Rh12Sn12SbS11 (space group P1) was studied in mBEEF, where its calculated occupied-unoccupied gap equals 0.000 eV.
The (1 0 0) face of V-Rh-Ga compound V2RhGa (space group I4/mmm) (t_film = 6.2 Å) was studied in HSE06 hybrid DFT, where its calculated band gap equals 0.00 eV.